Calculated properties

compound  space group  theory  optical dielectric constant calculated with r2SCAN  measured
SrZn2O3  Immm  r2SCAN  4.15  -
tetragonal TiSn2O6  P4_2/mnm, tetragonal  r2SCAN  4.89  -
wurtsalt ZnZrN2  -  r2SCAN  7.95  -
orthorhombic ordered Hg0.25Zn0.75Te  Pmn2_1, orthorhombic  r2SCAN  8.55  -
triclinic Bi3NbO7  P-1, triclinic  r2SCAN  5.21  -
Cu2ZnSiS4  Pmn21  r2SCAN  6.57  -
monoclinic Tl4SiS4  Cc, monoclinic  r2SCAN  7.25  -
monoclinic CdZn2Se3  Cc, monoclinic  r2SCAN  6.47  -
tetragonal AgPN2  I-42d, tetragonal  r2SCAN  5.52  -
rhombohedral NaTbSe2  R-3m, rhombohedral  r2SCAN  5.47  -
tetragonal Ag2BeSiS4  I-4, tetragonal  r2SCAN  5.86  -
chalcopyrite CuGaS2  I-42d  r2SCAN  7.42  electronic permittivity 6.15 (298 K)
cubic ordered Zr0.75Ti0.25O2  P-43m, cubic  r2SCAN  5.32  -
orthorhombic Ag2SiTe2Se  Cmc2_1, orthorhombic  r2SCAN  9.71  -
Cs2Mg3Te4  Ibam  r2SCAN  4.50  -
orthorhombic RbSn3As3  Pnma, orthorhombic  r2SCAN  10.37  -
monoclinic In2Ti2O7  C2/m, monoclinic  r2SCAN  4.18  -
monoclinic Sr7W4O19  C2/m, monoclinic  r2SCAN  4.27  -
monoclinic Ag2CdSiS4  Pc, monoclinic  r2SCAN  5.82  -
orthorhombic LaOSe  Cmce, orthorhombic  r2SCAN  6.69  -
beta-bismuth arsenate  -  r2SCAN  4.98  -
monoclinic MgB2O4 (magnesium metaborate)  C2/c, monoclinic  r2SCAN  2.86  -
tetragonal Ba4BiAsO  I4mm, tetragonal  r2SCAN  8.12  -
cubic boron arsenide  F-43m, cubic  r2SCAN  9.32  -
chalcopyrite lithium gallium telluride  -  r2SCAN  6.63  -
rhombohedral Ba2PCl  R-3m, rhombohedral  r2SCAN  4.99  -
monoclinic Ba2Bi2O5  P2_1/c, monoclinic  r2SCAN  4.87  -
rhombohedral Li2ZrTeO6  R3, rhombohedral  r2SCAN  3.97  -
tetragonal MgHg2BeO4  I-42m, tetragonal  r2SCAN  8.25  -
rhombohedral yttrium oxyfluoride  -  r2SCAN  3.24  -
Zn3BeS4  R3m  r2SCAN  5.30  -
orthorhombic Mg2VN3  Cmc2_1, orthorhombic  r2SCAN  5.69  -